Simulation summary

low-cristobalite SiO₂ (101) facet terminated by single silanols at 4.9/nm², C atom (in a molecule with no bond to the surface; bonded to 3 H and N) of intact adsorbed MeNH2, areal coverage of 0.61 per square nanometer / HSE06 ΔSCF on r2SCAN+rVV10 geometries (remark: its lab check passed, but had no case like this) / EB(C 1s) (adsorbate-free surface E_vac = 0, calibrated to one experimental line): 291.58 eV
bare monoclinic HfO2(-111), C atom (bonded to H, O and 2 C) of intact adsorbed AlMe2(OiPr), coverage 0.76 per nm² / PBEsol ΔSCF on r2SCAN+rVV10 geometries (remark: its lab check passed, but had no case like this) / EB(C 1s) (adsorbate-free surface E_vac = 0, calibrated to one experimental line): 291.81 eV
β-Si₃N₄ (101̄0) facet functionalized with NH₂ at 4.5/nm² and NH at 4.5/nm², C atom (bonded to 3 H and Al; C-Al 2.01 Å; one of 2 alike) of intact adsorbed AlMe3, areal coverage of 0.76 per square nanometer / r2SCAN ΔSCF on r2SCAN+rVV10 geometries (remark: its lab check passed, but had no case like this) / EB(C 1s) (adsorbate-free surface E_vac = 0, calibrated to one experimental line): 287.43 eV
hydroxylated α-Al2O3(1-102), with 4.1 terminal OH and 4.1 bridging OH per nm², C atom (bonded to O and 2 C; one of 2 alike) of intact adsorbed acetylacetone (enol), coverage 0.82 per nm² / r2SCAN ΔSCF on r2SCAN+rVV10 geometries (remark: at best metastable, as a reacted form is lower; less sure, as electrons probably drifted into a level that the hole pulls down) / EB(C 1s) (adsorbate-free surface E_vac = 0, calibrated to one experimental line): 292.52 eV
Si0.5Ge0.5(100)-(2×1), with one H on each dimer atom, C atom (in C2H6Ga; bonded to 3 H and Ga; one of 2 alike) of the adsorbed product of the step Si-H* + GaMe3 → Si-GaMe2* + CH4, coverage 0.82 per nm² / PBEsol ΔSCF on r2SCAN+rVV10 geometries (remark: its lab check passed, but had no case like this; one random arrangement of the alloy; the product may have lower forms) / EB(C 1s) (adsorbate-free surface E_vac = 0, calibrated to one experimental line): 288.59 eV
fluorinated (111) surface of cubic bixbyite In₂O₃ with 3.4 bridging F atoms per nm², C atom (in CHO2; bonded to H and 2 O) of reacted HCOOH (split into CHO2 (on In) and H (on O)), areal coverage of 0.56 per square nanometer / r2SCAN ΔSCF on r2SCAN+rVV10 geometries (remark: its lab check passed, but had no case like this; other products may be lower; less sure, as electrons probably drifted into a level that the hole pulls down) / EB(C 1s) (adsorbate-free surface E_vac = 0, calibrated to one experimental line): 294.29 eV
0.25 ML O(hcp)/Ru(0001)-(2×2), C atom (bonded to H and 2 C, and to Ru of the surface; C-C 1.45 to 1.53 Å, C-surface Ru 2.18 Å; one of 2 alike) of intact adsorbed CpH, areal coverage of 0.99 per square nanometer / PBEsol ΔSCF on r2SCAN+rVV10 geometries (remark: its lab check passed, but had no case like this; a bond of the surface opens) / C 1s core-level binding energy relative to EF (calibrated against one experimental peak): 283.66 eV
bare anatase TiO2(101), C atom (bonded to 2 H and 2 C) of intact adsorbed EtCOOH, coverage 0.86 per nm² / r2SCAN ΔSCF on r2SCAN+rVV10 geometries / EB(C 1s) (adsorbate-free surface E_vac = 0, calibrated to one experimental line): 291.12 eV
Ge(100)-(2×1), with one Cl on each dimer atom, C atom (in C8H24HfN4; bonded to 3 H and N; C-N 1.48 Å; one of 2 alike) of reacted Hf(NMe2)4 (turned into C8H24ClHfN4 (with Cl from the slab, on Ge)), coverage 0.78 per nm² / r2SCAN ΔSCF on r2SCAN+rVV10 geometries (remark: its lab check passed, but had no case like this; other products may be lower) / EB(C 1s) (adsorbate-free surface E_vac = 0, calibrated to one experimental line): 290.61 eV
bare (1̄11) surface of monoclinic ZrO₂, C atom (bonded to 2 O and C, and to O of the surface) of intact adsorbed EtCOOH, areal coverage of 0.75 per square nanometer / PBEsol ΔSCF on r2SCAN+rVV10 geometries (remark: its lab check passed, but had no case like this; at best metastable, as a reacted form is lower; a bond of the surface opens) / EB(C 1s) (adsorbate-free surface E_vac = 0, calibrated to one experimental line): 294.02 eV
bare W(110), C atom (bonded to 2 H and C, and to 3 W of the surface; one of 2 alike) of intact adsorbed (2,4-dimethylpentadienyl)(ethylcyclopentadienyl)ruthenium, coverage 0.88 per nm² / RPBE ΔSCF on r2SCAN+rVV10 geometries (remark: its lab check passed, but had no case like this; partly dissociated, with a bond stretched by over 18%) / C 1s core-level binding energy relative to EF (calibrated against one experimental peak): 284.53 eV
H-terminated Si(100)-(2×1) (one H per dimer atom), C atom (in C5H5; bonded to H and 2 C; one of 4 alike) of the adsorbed product of the step Si-H* + CoCp2 → Si-C5H5* + CoH(C5H5), areal coverage of 0.85 per square nanometer / HSE06 ΔSCF on r2SCAN+rVV10 geometries (remark: the product may have lower forms) / EB(C 1s) (adsorbate-free surface E_vac = 0, calibrated to one experimental line): 288.79 eV